Relaxed structures from a DFT study of Bi on As's site at the As core of the 90° Shockley partial in GaAs (F-43m)

They can include metastable forms and reference structures, such as a clean host or a free molecule. Learned potentials proposed many of the starting structures, and made any amorphous part.

The defect in the dipole's cell (As287BiGa288, charge -1, net moment 1 μB), relaxed in r2SCAN:
576
Lattice="19.6274 -19.6999 0.0151 21.968 19.6999 -0.0305 0 0 16.0337" pbc="T T T"
As 24.871 -10.236 0.002
Ga 20.283 -9.441 0.006
As 20.327 -6.983 0.011
As 27.189 -6.996 0.006
Ga 15.705 -6.153 0
Ga 22.647 -6.152 0.013
Ga 29.493 -6.222 0.016
Ga 8.603 -6.124 0.007
As 29.533 -3.788 0.028
As 8.514 -3.663 0.011
As 15.835 -3.695 0.001
As 22.766 -3.697 0.02
Ga 31.807 -2.994 0.046
Ga 18.199 -2.882 0.013
Ga 25.087 -2.86 0.024
As 18.534 -0.437 0.016
As 25.338 -0.407 0.031
Ga 1.12 0.416 -0.001
Ga 20.864 0.41 0.018
Ga 27.656 0.429 0.046
As 21.137 2.859 0.01
As 28.089 2.868 0.018
As 14.352 2.994 -0.004
Ga 16.643 3.736 0.003
Ga 23.47 3.697 0.018
Ga 30.485 3.66 0.015
As 30.559 6.133 -0.002
As 16.713 6.168 0
As 23.582 6.156 0.003
Ga 19.009 6.974 -0.004
Ga 25.911 6.977 0.008
As 12.129 9.411 -0.014
As 19.033 9.419 -0.013
As 25.947 9.44 -0.008
Ga 14.448 10.145 -0.007
Ga 21.326 10.258 -0.016
Ga 28.273 10.261 -0.006
As 14.436 12.561 0
As 28.252 12.727 -0.019
As 32.176 -0.603 0.073
As 3.468 -0.415 0.06
Ga 7.907 0.415 0.061
Ga 13.892 0.612 0.265
Ga 11.633 0.612 1.323
Ga 12.181 -6.066 1.94
As 12.244 -3.578 1.856
Ga 39.262 0.424 1.904
As 10.961 2.931 1.901
Ga 8.695 7.017 1.949
As 20.015 15.979 1.948
As 21.967 19.274 1.948
As 16.951 -16.822 1.98
Ga 19.26 -15.99 1.995
As 19.159 -13.536 2.002
As 26.038 -13.5 1.989
Ga 14.451 -12.761 2.003
Ga 21.465 -12.711 2.005
As 14.462 -10.274 1.999
As 21.44 -10.257 2.008
As 28.297 -10.257 1.992
Ga 30.603 -9.505 2.006
Ga 9.816 -9.406 2.014
Ga 16.796 -9.442 2.011
Ga 23.744 -9.422 2.012
As 30.587 -7.086 2.015
As 16.844 -6.973 2.019
As 23.78 -6.973 2.016
As 9.833 -6.909 2.006
Ga 32.894 -6.388 2.009
Ga 19.184 -6.159 2.019
Ga 26.087 -6.15 2.014
As 32.859 -3.997 2.006
As 5.033 -3.669 2.013
As 19.314 -3.701 2.031
As 26.185 -3.7 2.027
Ga 35.119 -3.217 1.996
Ga 21.656 -2.865 2.032
Ga 28.494 -2.889 2.027
Ga 14.685 -2.825 1.985
As 21.941 -0.415 2.049
Ga 31.012 0.325 1.952
Ga 17.496 0.404 2.04
As 31.654 2.75 1.994
As 4.232 2.876 1.993
As 17.715 2.856 2.009
As 24.609 2.875 2.029
Ga 34.099 3.527 1.979
Ga 20.022 3.685 2.016
Ga 26.978 3.682 2.048
Ga 6.483 3.763 1.96
Ga 13.207 3.818 1.975
As 34.088 6.046 1.979
As 20.132 6.139 2.001
As 13.267 6.235 2.002
As 27.071 6.152 2.017
Ga 29.421 6.949 2.025
Ga 15.58 6.965 2.006
Ga 22.44 6.979 2.006
As 15.591 9.393 2.009
As 22.477 9.439 1.991
As 29.457 9.437 2
Ga 17.88 10.222 1.988
Ga 24.79 10.271 1.994
As 17.846 12.666 1.974
As 24.768 12.733 1.982
Ga 20.122 13.522 1.971
Ga 27.085 13.567 1.987
Ga 22.292 16.817 1.956
Ga 7.352 -2.799 2.054
Bi 34.618 -0.603 2.112
As 15.195 -0.41 2.068
As 28.703 -0.436 2.055
Ga 4.65 0.431 2.053
Ga 24.287 0.426 2.066
As 7.036 -0.343 2.197
As 11.757 -0.37 3.654
As 32.234 -0.651 3.806
Ga 11.185 -2.765 3.913
Ga 9.852 3.813 3.93
As 9.843 6.24 3.945
As 20.428 -16.818 4.002
Ga 22.72 -15.983 4.01
As 15.688 -13.52 4.003
As 22.619 -13.531 4.01
Ga 18.005 -12.704 4.008
Ga 24.91 -12.698 4.007
As 10.98 -10.274 4.012
As 17.98 -10.249 4.011
As 24.883 -10.249 4.012
Ga 13.302 -9.401 3.997
Ga 20.299 -9.431 4.013
Ga 27.18 -9.43 4.003
As 20.343 -6.977 4.018
As 27.201 -6.99 4.015
As 13.327 -6.909 3.98
Ga 29.504 -6.205 4.016
Ga 15.685 -6.121 4.022
Ga 22.66 -6.141 4.021
Ga 8.677 -6.014 4.016
As 29.54 -3.77 4.034
As 36.288 -3.841 4.018
As 15.781 -3.653 4.036
As 22.789 -3.69 4.029
As 8.702 -3.502 4.022
Ga 31.844 -3.054 3.998
Ga 3.794 -2.875 4.002
Ga 18.167 -2.863 4.033
Ga 25.111 -2.852 4.043
As 3.454 -0.419 4.003
As 38.305 -0.426 3.967
Ga 1.129 0.428 3.973
As 28.145 2.824 4.048
As 14.281 2.87 3.963
As 21.144 2.862 4.023
As 35.447 2.892 3.992
As 7.568 3.001 3.988
Ga 30.562 3.563 4.04
Ga 16.583 3.67 4.006
Ga 23.478 3.702 4.03
Ga 37.764 3.73 3.966
As 16.686 6.119 4.006
As 30.595 6.07 4.028
As 23.591 6.165 4.011
Ga 18.987 6.946 4.001
Ga 32.93 6.926 3.988
Ga 12.137 7.022 4.004
Ga 25.921 6.995 4.013
As 12.132 9.446 4.006
As 19.021 9.396 3.989
As 25.968 9.465 3.997
Ga 14.446 10.192 4.013
Ga 21.314 10.246 3.991
Ga 28.301 10.301 3.996
As 14.433 12.616 4.015
As 21.282 12.703 3.976
As 28.309 12.787 3.986
Ga 16.721 13.427 4.006
Ga 23.58 13.535 3.979
As 23.468 15.99 3.965
Ga 18.883 16.8 3.963
As 18.498 -0.418 4.096
As 25.427 -0.411 4.058
Ga 14.057 0.402 4.058
Ga 20.847 0.412 4.07
Ga 36.052 0.508 4.07
Ga 27.804 0.359 4.176
Ga 8.065 0.615 4.271
Ga 10.315 0.608 5.337
As 10.936 2.929 5.911
As 16.973 -16.819 6.01
Ga 19.275 -15.985 6.016
As 19.169 -13.529 6.017
As 26.044 -13.489 6.024
Ga 14.497 -12.714 6.009
Ga 21.474 -12.707 6.019
As 21.447 -10.251 6.019
As 14.483 -10.242 5.999
As 28.319 -10.237 6.004
Ga 9.815 -9.405 6.014
Ga 16.816 -9.428 6.014
Ga 23.75 -9.414 6.014
Ga 30.62 -9.448 6.021
As 16.861 -6.968 6.012
As 23.792 -6.965 6.023
As 30.624 -7.017 6.027
As 9.83 -6.91 6.018
Ga 32.928 -6.264 6.029
Ga 19.199 -6.155 6.021
Ga 12.176 -6.065 6.003
Ga 26.102 -6.14 6.022
As 32.911 -3.832 6.042
As 5.007 -3.693 6.001
As 19.33 -3.701 6.023
As 26.222 -3.696 6.036
As 12.23 -3.574 6.003
Ga 21.673 -2.865 6.034
Ga 35.142 -2.939 5.977
Ga 7.316 -2.818 6.005
Ga 28.515 -2.806 6.036
As 29.147 -0.466 6.04
As 34.975 -0.465 5.956
As 21.996 -0.42 6.05
Ga 4.481 0.432 6.038
Ga 39.386 0.436 5.977
As 31.896 2.753 6.033
As 4.226 2.89 6.005
As 17.689 2.85 6.018
As 24.625 2.876 6.03
Ga 13.228 3.72 5.975
Ga 20.007 3.678 6.016
Ga 26.993 3.69 6.029
Ga 34.22 3.664 6.013
Ga 6.491 3.772 6.016
As 20.123 6.135 6.007
As 34.143 6.136 5.997
As 13.254 6.166 5.994
As 27.075 6.158 6.015
Ga 15.559 6.943 6.005
Ga 8.709 7.024 5.965
Ga 22.432 6.976 6.007
Ga 29.425 6.95 6.01
As 15.586 9.378 6.007
As 22.472 9.435 5.996
As 29.458 9.438 5.999
Ga 17.886 10.186 6
Ga 24.784 10.265 5.995
As 17.874 12.622 5.992
As 24.757 12.724 5.984
Ga 20.139 13.516 5.985
Ga 27.072 13.551 5.981
As 20.043 15.973 5.97
Ga 22.318 16.82 5.979
As 22.076 19.286 5.99
Ga 14.642 -2.797 6.062
As 6.768 -0.402 6.089
Ga 17.317 0.409 6.089
Ga 24.338 0.422 6.059
Ga 32.61 0.351 6.058
As 14.922 -0.345 6.205
As 10.193 -0.393 7.653
As 36.289 -3.826 7.948
Ga 10.825 -2.787 7.913
Ga 36.019 0.39 7.918
Ga 9.866 3.784 7.929
As 20.434 -16.819 8.028
Ga 22.721 -15.983 8.028
As 15.68 -13.532 8.018
As 22.626 -13.527 8.024
Ga 17.999 -12.707 8.022
Ga 24.906 -12.662 8.018
As 10.977 -10.26 8.023
As 17.976 -10.247 8.022
As 24.888 -10.221 8.02
Ga 13.31 -9.426 8.007
Ga 20.297 -9.428 8.024
Ga 27.191 -9.412 8.009
As 20.342 -6.971 8.029
As 27.222 -6.97 8.024
As 13.357 -6.95 7.987
Ga 29.527 -6.175 8.037
Ga 8.601 -6.121 8.021
Ga 15.707 -6.148 8.019
Ga 22.664 -6.14 8.03
As 8.51 -3.66 8.027
As 15.834 -3.691 8.019
As 22.796 -3.687 8.039
As 29.579 -3.73 8.039
Ga 3.827 -2.866 8.024
Ga 18.198 -2.879 8.029
Ga 25.126 -2.845 8.034
As 18.53 -0.436 8.031
As 38.309 -0.439 7.977
Ga 20.858 0.413 8.027
Ga 27.902 0.354 7.965
As 28.159 2.827 8.017
As 35.449 2.818 8.003
As 7.621 2.892 7.998
As 21.136 2.862 8.021
As 14.349 2.993 8.011
Ga 30.572 3.558 8.018
Ga 16.638 3.738 8.017
Ga 23.469 3.702 8.019
Ga 37.752 3.709 7.994
As 30.599 6.07 7.999
As 9.837 6.217 7.965
As 16.711 6.169 8.013
As 23.579 6.161 8.012
Ga 32.927 6.945 7.994
Ga 12.135 6.998 7.993
Ga 19.009 6.969 8.013
Ga 25.907 6.983 8.01
As 12.133 9.431 8.001
As 19.038 9.409 8.008
As 25.946 9.446 8.002
Ga 14.445 10.186 8.004
Ga 21.329 10.257 8.002
Ga 28.273 10.264 7.997
As 14.435 12.615 8.008
As 21.299 12.71 7.993
As 28.25 12.73 7.991
Ga 16.718 13.437 7.974
Ga 23.597 13.542 7.994
As 23.495 15.997 7.988
Ga 18.892 16.792 7.975
Ga 31.896 -3.037 8.113
As 3.498 -0.41 8.095
As 25.489 -0.408 8.05
Ga 1.167 0.43 8.056
Ga 7.901 0.417 8.076
Ga 13.886 0.611 8.28
As 32.478 -0.642 8.427
Ga 11.629 0.613 9.336
As 34.723 -0.669 9.656
As 12.241 -3.575 9.872
Ga 35.143 -3.076 9.943
As 10.96 2.933 9.915
As 16.972 -16.826 10.026
Ga 19.274 -15.984 10.032
As 19.165 -13.531 10.027
As 26.045 -13.493 10.008
Ga 14.461 -12.751 10.02
Ga 21.471 -12.705 10.026
As 14.466 -10.266 10.018
As 21.448 -10.251 10.026
As 28.31 -10.242 10.011
Ga 30.616 -9.481 10.024
Ga 9.812 -9.396 10.027
Ga 16.8 -9.438 10.028
Ga 23.753 -9.412 10.029
As 30.613 -7.054 10.036
As 16.847 -6.97 10.036
As 23.797 -6.962 10.032
As 9.83 -6.902 10.021
Ga 19.187 -6.156 10.034
Ga 12.18 -6.062 9.957
Ga 26.108 -6.135 10.03
As 5.035 -3.67 10.036
As 19.318 -3.698 10.045
As 26.228 -3.681 10.041
Ga 21.661 -2.861 10.036
Ga 14.682 -2.824 10.002
As 21.954 -0.412 10.042
Ga 24.307 0.426 10.018
Ga 39.317 0.425 10.003
As 4.238 2.88 10.017
As 17.713 2.857 10.021
As 24.613 2.877 10.019
Ga 34.141 3.573 9.992
Ga 20.02 3.686 10.027
Ga 26.981 3.686 10.006
Ga 6.489 3.768 9.979
Ga 13.206 3.819 9.989
As 20.132 6.138 10.019
As 34.097 6.075 9.991
As 13.267 6.236 10.014
As 27.07 6.155 10.007
Ga 29.42 6.949 9.996
Ga 8.702 7.028 9.967
Ga 15.579 6.968 10.015
Ga 22.438 6.981 10.017
As 15.591 9.398 10.011
As 22.478 9.44 10.009
As 29.457 9.438 9.995
Ga 17.884 10.213 10.005
Ga 24.791 10.271 10.007
As 17.857 12.654 9.99
As 24.77 12.733 10.002
Ga 20.133 13.513 9.995
Ga 27.086 13.567 10.003
As 20.031 15.966 9.985
Ga 22.305 16.813 9.989
As 22.003 19.272 10.004
Ga 32.926 -6.356 10.051
As 32.916 -3.951 10.098
Ga 28.55 -2.866 10.06
Ga 7.353 -2.799 10.075
As 15.19 -0.409 10.083
As 28.921 -0.42 10.101
Ga 4.659 0.435 10.091
Ga 17.489 0.405 10.052
As 31.709 2.808 10.087
As 7.043 -0.342 10.22
Ga 31.299 0.382 10.286
As 11.755 -0.368 11.67
Ga 35.677 0.336 11.799
Ga 11.185 -2.763 11.931
As 38.089 -0.445 11.919
Ga 9.854 3.81 11.946
As 20.436 -16.822 12.033
Ga 22.725 -15.982 12.035
As 15.651 -13.57 12.022
As 22.619 -13.531 12.03
Ga 17.976 -12.733 12.028
Ga 24.911 -12.697 12.026
As 10.975 -10.266 12.025
As 17.965 -10.271 12.027
As 24.883 -10.248 12.029
Ga 13.297 -9.402 12.014
Ga 20.287 -9.443 12.029
Ga 27.181 -9.431 12.021
As 20.337 -6.986 12.032
As 27.203 -6.988 12.035
As 13.326 -6.909 11.996
Ga 29.511 -6.216 12.045
Ga 15.683 -6.122 12.038
Ga 22.655 -6.146 12.032
Ga 8.678 -6.014 12.034
As 36.26 -3.818 11.98
As 22.785 -3.693 12.036
As 8.704 -3.503 12.041
Ga 3.796 -2.878 12.029
Ga 18.165 -2.864 12.044
Ga 25.107 -2.855 12.036
As 3.453 -0.422 12.04
As 25.388 -0.404 12.035
Ga 1.124 0.423 12.03
Ga 27.719 0.432 12.039
As 35.368 2.79 11.979
As 14.283 2.871 11.978
As 21.143 2.861 12.031
As 28.097 2.874 12.037
As 7.572 2.998 12.006
Ga 16.585 3.67 12.019
Ga 23.476 3.704 12.024
Ga 37.706 3.666 11.987
As 16.687 6.119 12.016
As 30.562 6.137 12.023
As 9.844 6.237 11.961
As 23.591 6.166 12.019
Ga 18.988 6.945 12.02
Ga 32.914 6.938 11.995
Ga 12.137 7.016 12.018
Ga 25.921 6.993 12.014
As 12.132 9.438 12.02
As 19.022 9.395 12.009
As 25.969 9.463 12.008
Ga 14.452 10.166 12.024
Ga 21.316 10.243 12.012
Ga 28.3 10.299 12
As 14.44 12.583 12.035
As 21.284 12.7 12.003
As 28.311 12.785 11.999
Ga 16.707 13.443 11.991
Ga 23.582 13.53 12.002
As 23.47 15.985 11.997
Ga 18.86 16.806 11.972
As 29.559 -3.772 12.068
As 15.78 -3.654 12.051
Ga 31.868 -3.076 12.121
As 18.496 -0.419 12.101
Ga 14.057 0.403 12.074
Ga 20.843 0.412 12.061
Ga 30.486 3.665 12.062
Ga 8.071 0.613 12.291
As 32.264 -0.666 12.377
Ga 10.321 0.608 13.359
As 34.544 -0.64 13.702
As 10.94 2.929 13.928
As 16.941 -16.843 14.018
Ga 19.253 -16.002 14.03
As 19.149 -13.546 14.033
As 26.039 -13.499 14.041
Ga 14.441 -12.768 14.019
Ga 21.459 -12.718 14.034
As 14.458 -10.28 14.013
As 21.435 -10.262 14.035
As 28.304 -10.259 14.021
Ga 16.794 -9.453 14.028
Ga 30.606 -9.489 14.038
Ga 9.815 -9.405 14.033
Ga 23.739 -9.424 14.029
As 30.6 -7.067 14.049
As 16.849 -6.987 14.027
As 23.776 -6.973 14.038
As 9.832 -6.91 14.036
Ga 19.187 -6.167 14.034
Ga 26.085 -6.152 14.038
Ga 12.177 -6.065 14.02
As 5.012 -3.701 14.021
As 19.32 -3.71 14.035
As 26.182 -3.7 14.049
As 12.233 -3.574 14.02
Ga 35.07 -3.042 13.958
Ga 21.661 -2.873 14.041
Ga 7.32 -2.823 14.025
As 21.965 -0.424 14.048
Ga 24.286 0.434 14.041
Ga 39.192 0.393 13.976
As 4.231 2.884 14.025
As 17.692 2.852 14.033
As 24.597 2.882 14.039
Ga 34.053 3.547 13.983
Ga 13.232 3.718 13.991
Ga 20.013 3.675 14.032
Ga 26.95 3.708 14.043
Ga 6.494 3.765 14.034
As 20.126 6.133 14.026
As 34.072 6.057 13.99
As 13.255 6.162 14.009
As 27.062 6.171 14.029
Ga 15.564 6.932 14.021
Ga 8.703 7.008 13.981
Ga 22.438 6.97 14.025
Ga 29.403 6.986 14.026
As 15.59 9.362 14.021
As 22.475 9.429 14.016
As 29.449 9.461 14.015
Ga 17.879 10.199 14.011
Ga 24.788 10.256 14.014
As 17.853 12.642 13.995
As 24.76 12.716 14.004
Ga 20.122 13.523 14.001
Ga 27.075 13.542 14
As 20.01 15.982 13.988
Ga 22.289 16.822 13.994
As 21.949 19.278 13.989
Ga 32.912 -6.372 14.059
As 32.873 -3.973 14.111
Ga 28.49 -2.892 14.066
Ga 14.645 -2.796 14.078
As 6.776 -0.407 14.11
As 28.722 -0.438 14.075
Ga 4.49 0.428 14.061
Ga 17.325 0.41 14.104
As 31.622 2.759 14.053
As 14.927 -0.344 14.221
Ga 31.045 0.317 14.207
As 10.199 -0.395 15.674
Ga 35.574 0.384 15.787
Ga 10.829 -2.789 15.931
Ga 9.868 3.778 15.947
As 20.426 -16.828 16.031
Ga 22.714 -15.991 16.038
As 15.646 -13.559 16.026
As 22.616 -13.537 16.037
Ga 17.972 -12.727 16.035
Ga 24.896 -12.675 16.033
As 10.975 -10.276 16.038
As 17.96 -10.264 16.037
Ga 13.304 -9.435 16.021
Ga 27.173 -9.434 16.024
As 13.356 -6.957 16.002
As 36.246 -3.816 15.968
Ga 3.819 -2.868 16.033
As 38.04 -0.437 15.975
As 35.351 2.835 15.964
As 7.623 2.887 16.016
Ga 37.7 3.677 15.983
As 9.835 6.208 15.982
Ga 32.914 6.922 16.011
Ga 12.134 6.984 16.011
As 21.29 12.714 16.005
Ga 16.697 13.442 15.987
Ga 23.59 13.541 16.007
As 23.485 15.997 15.994
Ga 18.845 16.822 15.984
